Computed values

| crystal | symmetry | case | theory | remark | result |
|---|---|---|---|---|---|
| Na2ZnSnSe4 | I-42m | at 2 GPa | evGW0@r2SCAN | - | theoretical band gap 3.0 eV |
| CaFeIrGe2 | F222 | F222 order | PET-OMat-S (machine-learned potential) | - | formation energy -0.5 eV per atom |
| ZrCoNiZn | F222 | -3% biaxial strain in the (110) plane | r2SCAN | - | density of states within about 0.2 eV of the Fermi level 0.597 states/eV per atom; mean Fermi velocity 3.751 10⁵ m/s; energy relative to the unstrained cell 13.55 meV/atom; mean in-plane stress, positive in tension -4.421 GPa |
| Cu2SnS2Te | Imm2 | - | PET-OMat-S (machine-learned potential) | - | lowest optical phonon at the zone centre (negative if imaginary) 53.28 cm⁻¹ |
| GaAsO4 | C222_1 | - | LDA | - | theoretical band gap 3.1 eV |
| CsLi2I3 | P-4m2 | - | HSE06 | - | bulk modulus 13 GPa |
| CrPd5As | P4/mmm | - | PET-OMat-S (machine-learned potential) | not the ground state; without LO-TO splitting | highest zone-center phonon frequency 243 cm⁻¹ |
| Hf2ZrPd4Ge2Si2 | Immm | - | PET-OMat-S (machine-learned potential) | without LO-TO splitting | highest zone-center phonon frequency 358 cm⁻¹ |
| Ag7In | Fm-3m | - | LDA | - | theoretical band gap 0.0 eV |
| Ga7N5P2 | I-4m2 | - | PET-MAD-S 1.6 (machine-learned potential) | - | volume 14 Å³ per atom |
| AlBiO3 | C2/m | - | PBEsol | doubtful: two programs disagree under PBEsol | hole mass (harmonic mean over directions) 1.838 m_e |
| C6H8P2 | P2_1/c | - | rVV10 | doubtful | mean electron effective mass 0.46 electron masses |